Calculated properties

gaseous ReCl, name: rhenium monochloride by binary-encounter-Bethe (BEB) theory on Hartree-Fock orbitals with an ωB97M-V threshold (remark: not checked against measurements; its ionization threshold is unsure; Hartree-Fock's electronic state may differ from DFT's; a ground state's spin is unsure) => electron collisional ionisation rate coefficient in a Maxwellian plasma with kT_e = 2 eV 4.8e-16 m³/s, electron collisional ionisation rate coefficient in a Maxwellian plasma with kT_e = 3 eV 3e-15 m³/s, electron collisional ionisation rate coefficient in a Maxwellian plasma with kT_e = 5 eV 1.6e-14 m³/s, electron collisional ionisation rate coefficient in a Maxwellian plasma with kT_e = 10 eV 7e-14 m³/s
gaseous HOCH2CH2OH, name: ethylene glycol by binary-encounter-Bethe (BEB) theory on Hartree-Fock orbitals with an ωB97M-V threshold (remark: not checked against measurements) => electron collisional ionisation rate coefficient in a Maxwellian plasma with kT_e = 2 eV 9.6e-17 m³/s, electron collisional ionisation rate coefficient in a Maxwellian plasma with kT_e = 3 eV 9.5e-16 m³/s, electron collisional ionisation rate coefficient in a Maxwellian plasma with kT_e = 5 eV 7.5e-15 m³/s, electron collisional ionisation rate coefficient in a Maxwellian plasma with kT_e = 10 eV 4.7e-14 m³/s
gaseous RuClBr3, name: tribromochlororuthenium by binary-encounter-Bethe (BEB) theory on Hartree-Fock orbitals with an ωB97M-V threshold (remark: not checked against measurements; Hartree-Fock's electronic state may differ from DFT's) => electron collisional ionisation rate coefficient in a Maxwellian plasma with kT_e = 2 eV 5.4e-16 m³/s, electron collisional ionisation rate coefficient in a Maxwellian plasma with kT_e = 3 eV 4.3e-15 m³/s, electron collisional ionisation rate coefficient in a Maxwellian plasma with kT_e = 5 eV 2.8e-14 m³/s, electron collisional ionisation rate coefficient in a Maxwellian plasma with kT_e = 10 eV 1.4e-13 m³/s
gaseous P(SH)2, name: bis(sulfanyl)phosphorus by binary-encounter-Bethe (BEB) theory on Hartree-Fock orbitals with an ωB97M-V threshold (remark: not checked against measurements) => electron collisional ionisation rate coefficient in a Maxwellian plasma with kT_e = 2 eV 6.9e-16 m³/s, electron collisional ionisation rate coefficient in a Maxwellian plasma with kT_e = 3 eV 4.2e-15 m³/s, electron collisional ionisation rate coefficient in a Maxwellian plasma with kT_e = 5 eV 2.2e-14 m³/s, electron collisional ionisation rate coefficient in a Maxwellian plasma with kT_e = 10 eV 9.7e-14 m³/s
gaseous RuF2(CO), name: carbonyldifluororuthenium by binary-encounter-Bethe (BEB) theory on Hartree-Fock orbitals with an ωB97M-V threshold (remark: not checked against measurements; Hartree-Fock's electronic state may differ from DFT's) => electron collisional ionisation rate coefficient in a Maxwellian plasma with kT_e = 2 eV 6.1e-17 m³/s, electron collisional ionisation rate coefficient in a Maxwellian plasma with kT_e = 3 eV 6.6e-16 m³/s, electron collisional ionisation rate coefficient in a Maxwellian plasma with kT_e = 5 eV 5.9e-15 m³/s, electron collisional ionisation rate coefficient in a Maxwellian plasma with kT_e = 10 eV 4.1e-14 m³/s
gaseous GeCpMe3, name: (cyclopentadienyl)trimethylgermane by binary-encounter-Bethe (BEB) theory on Hartree-Fock orbitals with an ωB97M-V threshold (remark: not checked against measurements) => electron collisional ionisation rate coefficient in a Maxwellian plasma with kT_e = 2 eV 8.1e-16 m³/s, electron collisional ionisation rate coefficient in a Maxwellian plasma with kT_e = 3 eV 5.5e-15 m³/s, electron collisional ionisation rate coefficient in a Maxwellian plasma with kT_e = 5 eV 3.3e-14 m³/s, electron collisional ionisation rate coefficient in a Maxwellian plasma with kT_e = 10 eV 1.6e-13 m³/s
gaseous SnH(vinyl), name: hydrido(vinyl)tin by binary-encounter-Bethe (BEB) theory on Hartree-Fock orbitals with an ωB97M-V threshold (remark: not checked against measurements) => electron collisional ionisation rate coefficient in a Maxwellian plasma with kT_e = 2 eV 7.1e-16 m³/s, electron collisional ionisation rate coefficient in a Maxwellian plasma with kT_e = 3 eV 4.3e-15 m³/s, electron collisional ionisation rate coefficient in a Maxwellian plasma with kT_e = 5 eV 2.1e-14 m³/s, electron collisional ionisation rate coefficient in a Maxwellian plasma with kT_e = 10 eV 8.9e-14 m³/s
gaseous SiF4, name: silicon tetrafluoride by binary-encounter-Bethe (BEB) theory on Hartree-Fock orbitals with an ωB97M-V threshold (remark: not checked against measurements; its ionization threshold is unsure) => electron collisional ionisation rate coefficient in a Maxwellian plasma with kT_e = 2 eV 6e-18 m³/s, electron collisional ionisation rate coefficient in a Maxwellian plasma with kT_e = 3 eV 1.3e-16 m³/s, electron collisional ionisation rate coefficient in a Maxwellian plasma with kT_e = 5 eV 2e-15 m³/s, electron collisional ionisation rate coefficient in a Maxwellian plasma with kT_e = 10 eV 1.9e-14 m³/s
gaseous WH2F2, name: difluorodihydridotungsten by binary-encounter-Bethe (BEB) theory on Hartree-Fock orbitals with an ωB97M-V threshold (remark: not checked against measurements; Hartree-Fock's electronic state may differ from DFT's; a ground state's spin is unsure) => electron collisional ionisation rate coefficient in a Maxwellian plasma with kT_e = 2 eV 1.3e-16 m³/s, electron collisional ionisation rate coefficient in a Maxwellian plasma with kT_e = 3 eV 1e-15 m³/s, electron collisional ionisation rate coefficient in a Maxwellian plasma with kT_e = 5 eV 7.2e-15 m³/s, electron collisional ionisation rate coefficient in a Maxwellian plasma with kT_e = 10 eV 4.1e-14 m³/s
gaseous Rh(acac)(C2H4)2, name: (acetylacetonato)bis(ethylene)rhodium by binary-encounter-Bethe (BEB) theory on Hartree-Fock orbitals with an ωB97M-V threshold (remark: not checked against measurements; Hartree-Fock's electronic state may differ from DFT's) => electron collisional ionisation rate coefficient in a Maxwellian plasma with kT_e = 2 eV 1.1e-15 m³/s, electron collisional ionisation rate coefficient in a Maxwellian plasma with kT_e = 3 eV 6.9e-15 m³/s, electron collisional ionisation rate coefficient in a Maxwellian plasma with kT_e = 5 eV 4e-14 m³/s, electron collisional ionisation rate coefficient in a Maxwellian plasma with kT_e = 10 eV 2e-13 m³/s
gaseous W(CO)5(CNMe), name: pentacarbonyl(methyl isocyanide)tungsten by binary-encounter-Bethe (BEB) theory on Hartree-Fock orbitals with an ωB97M-V threshold (remark: not checked against measurements; its ionization threshold is unsure; Hartree-Fock's electronic state may differ from DFT's) => electron collisional ionisation rate coefficient in a Maxwellian plasma with kT_e = 2 eV 1.6e-15 m³/s, electron collisional ionisation rate coefficient in a Maxwellian plasma with kT_e = 3 eV 8e-15 m³/s, electron collisional ionisation rate coefficient in a Maxwellian plasma with kT_e = 5 eV 3.7e-14 m³/s, electron collisional ionisation rate coefficient in a Maxwellian plasma with kT_e = 10 eV 1.7e-13 m³/s
gaseous IrCp(CO)(PF3), name: carbonyl(cyclopentadienyl)(trifluorophosphine)iridium by binary-encounter-Bethe (BEB) theory on Hartree-Fock orbitals with an ωB97M-V threshold (remark: not checked against measurements; Hartree-Fock's electronic state may differ from DFT's) => electron collisional ionisation rate coefficient in a Maxwellian plasma with kT_e = 2 eV 7.5e-16 m³/s, electron collisional ionisation rate coefficient in a Maxwellian plasma with kT_e = 3 eV 4.8e-15 m³/s, electron collisional ionisation rate coefficient in a Maxwellian plasma with kT_e = 5 eV 2.8e-14 m³/s, electron collisional ionisation rate coefficient in a Maxwellian plasma with kT_e = 10 eV 1.4e-13 m³/s
gaseous GeMe2(SiH3), name: dimethyl(silyl)germanium by binary-encounter-Bethe (BEB) theory on Hartree-Fock orbitals with an ωB97M-V threshold (remark: not checked against measurements) => electron collisional ionisation rate coefficient in a Maxwellian plasma with kT_e = 2 eV 7.9e-16 m³/s, electron collisional ionisation rate coefficient in a Maxwellian plasma with kT_e = 3 eV 4.6e-15 m³/s, electron collisional ionisation rate coefficient in a Maxwellian plasma with kT_e = 5 eV 2.5e-14 m³/s, electron collisional ionisation rate coefficient in a Maxwellian plasma with kT_e = 10 eV 1.1e-13 m³/s
gaseous InBr3, name: indium tribromide by binary-encounter-Bethe (BEB) theory on Hartree-Fock orbitals with an ωB97M-V threshold (remark: not checked against measurements) => electron collisional ionisation rate coefficient in a Maxwellian plasma with kT_e = 2 eV 4.2e-16 m³/s, electron collisional ionisation rate coefficient in a Maxwellian plasma with kT_e = 3 eV 3.7e-15 m³/s, electron collisional ionisation rate coefficient in a Maxwellian plasma with kT_e = 5 eV 2.4e-14 m³/s, electron collisional ionisation rate coefficient in a Maxwellian plasma with kT_e = 10 eV 1.2e-13 m³/s
gaseous Sn(NEtMe)4, name: tetrakis(ethylmethylamido)tin by binary-encounter-Bethe (BEB) theory on Hartree-Fock orbitals with an ωB97M-V threshold (remark: not checked against measurements) => electron collisional ionisation rate coefficient in a Maxwellian plasma with kT_e = 2 eV 1.2e-15 m³/s, electron collisional ionisation rate coefficient in a Maxwellian plasma with kT_e = 3 eV 8.7e-15 m³/s, electron collisional ionisation rate coefficient in a Maxwellian plasma with kT_e = 5 eV 5.5e-14 m³/s, electron collisional ionisation rate coefficient in a Maxwellian plasma with kT_e = 10 eV 2.9e-13 m³/s
gaseous PbCl3, name: lead trichloride by binary-encounter-Bethe (BEB) theory on Hartree-Fock orbitals with an ωB97M-V threshold (remark: not checked against measurements; too low, as an outer core shell is left out) => electron collisional ionisation rate coefficient in a Maxwellian plasma with kT_e = 2 eV 2.2e-16 m³/s, electron collisional ionisation rate coefficient in a Maxwellian plasma with kT_e = 3 eV 2.2e-15 m³/s, electron collisional ionisation rate coefficient in a Maxwellian plasma with kT_e = 5 eV 1.6e-14 m³/s, electron collisional ionisation rate coefficient in a Maxwellian plasma with kT_e = 10 eV 9e-14 m³/s
gaseous Ni(allyl)2, name: bis(allyl)nickel by binary-encounter-Bethe (BEB) theory on Hartree-Fock orbitals with an ωB97M-V threshold (remark: not checked against measurements; Hartree-Fock's electronic state may differ from DFT's) => electron collisional ionisation rate coefficient in a Maxwellian plasma with kT_e = 2 eV 9.9e-16 m³/s, electron collisional ionisation rate coefficient in a Maxwellian plasma with kT_e = 3 eV 5.4e-15 m³/s, electron collisional ionisation rate coefficient in a Maxwellian plasma with kT_e = 5 eV 2.7e-14 m³/s, electron collisional ionisation rate coefficient in a Maxwellian plasma with kT_e = 10 eV 1.2e-13 m³/s
gaseous ZnCp2, name: bis(cyclopentadienyl)zinc by binary-encounter-Bethe (BEB) theory on Hartree-Fock orbitals with an ωB97M-V threshold (remark: not checked against measurements) => electron collisional ionisation rate coefficient in a Maxwellian plasma with kT_e = 2 eV 1.4e-15 m³/s, electron collisional ionisation rate coefficient in a Maxwellian plasma with kT_e = 3 eV 7.9e-15 m³/s, electron collisional ionisation rate coefficient in a Maxwellian plasma with kT_e = 5 eV 4e-14 m³/s, electron collisional ionisation rate coefficient in a Maxwellian plasma with kT_e = 10 eV 1.8e-13 m³/s
gaseous CH2ClI, name: chloroiodomethane by binary-encounter-Bethe (BEB) theory on Hartree-Fock orbitals with an ωB97M-V threshold (remark: not checked against measurements) => electron collisional ionisation rate coefficient in a Maxwellian plasma with kT_e = 2 eV 5e-16 m³/s, electron collisional ionisation rate coefficient in a Maxwellian plasma with kT_e = 3 eV 3.6e-15 m³/s, electron collisional ionisation rate coefficient in a Maxwellian plasma with kT_e = 5 eV 2e-14 m³/s, electron collisional ionisation rate coefficient in a Maxwellian plasma with kT_e = 10 eV 9.1e-14 m³/s
gaseous GeHFCl2, name: dichlorofluorogermane by binary-encounter-Bethe (BEB) theory on Hartree-Fock orbitals with an ωB97M-V threshold (remark: not checked against measurements) => electron collisional ionisation rate coefficient in a Maxwellian plasma with kT_e = 2 eV 9e-17 m³/s, electron collisional ionisation rate coefficient in a Maxwellian plasma with kT_e = 3 eV 1.1e-15 m³/s, electron collisional ionisation rate coefficient in a Maxwellian plasma with kT_e = 5 eV 9.3e-15 m³/s, electron collisional ionisation rate coefficient in a Maxwellian plasma with kT_e = 10 eV 5.8e-14 m³/s
gaseous Nb(OMe)2, name: dimethoxoniobium by binary-encounter-Bethe (BEB) theory on Hartree-Fock orbitals with an ωB97M-V threshold (remark: not checked against measurements; Hartree-Fock's electronic state may differ from DFT's) => electron collisional ionisation rate coefficient in a Maxwellian plasma with kT_e = 2 eV 1e-15 m³/s, electron collisional ionisation rate coefficient in a Maxwellian plasma with kT_e = 3 eV 5.1e-15 m³/s, electron collisional ionisation rate coefficient in a Maxwellian plasma with kT_e = 5 eV 2.4e-14 m³/s, electron collisional ionisation rate coefficient in a Maxwellian plasma with kT_e = 10 eV 1e-13 m³/s
gaseous SbCl2(OEt), name: dichloro(ethoxo)antimony by binary-encounter-Bethe (BEB) theory on Hartree-Fock orbitals with an ωB97M-V threshold (remark: not checked against measurements) => electron collisional ionisation rate coefficient in a Maxwellian plasma with kT_e = 2 eV 2.5e-16 m³/s, electron collisional ionisation rate coefficient in a Maxwellian plasma with kT_e = 3 eV 2.5e-15 m³/s, electron collisional ionisation rate coefficient in a Maxwellian plasma with kT_e = 5 eV 1.9e-14 m³/s, electron collisional ionisation rate coefficient in a Maxwellian plasma with kT_e = 10 eV 1.1e-13 m³/s
gaseous IrCl(CO)2, name: dicarbonylchloroiridium by binary-encounter-Bethe (BEB) theory on Hartree-Fock orbitals with an ωB97M-V threshold (remark: not checked against measurements; Hartree-Fock's electronic state may differ from DFT's) => electron collisional ionisation rate coefficient in a Maxwellian plasma with kT_e = 2 eV 2.7e-16 m³/s, electron collisional ionisation rate coefficient in a Maxwellian plasma with kT_e = 3 eV 2.3e-15 m³/s, electron collisional ionisation rate coefficient in a Maxwellian plasma with kT_e = 5 eV 1.5e-14 m³/s, electron collisional ionisation rate coefficient in a Maxwellian plasma with kT_e = 10 eV 8.2e-14 m³/s
gaseous MoCl4(NEt2), name: tetrachloro(diethylamido)molybdenum by binary-encounter-Bethe (BEB) theory on Hartree-Fock orbitals with an ωB97M-V threshold (remark: not checked against measurements; its ionization threshold is unsure; Hartree-Fock's electronic state may differ from DFT's) => electron collisional ionisation rate coefficient in a Maxwellian plasma with kT_e = 2 eV 5.5e-16 m³/s, electron collisional ionisation rate coefficient in a Maxwellian plasma with kT_e = 3 eV 4.8e-15 m³/s, electron collisional ionisation rate coefficient in a Maxwellian plasma with kT_e = 5 eV 3.4e-14 m³/s, electron collisional ionisation rate coefficient in a Maxwellian plasma with kT_e = 10 eV 1.9e-13 m³/s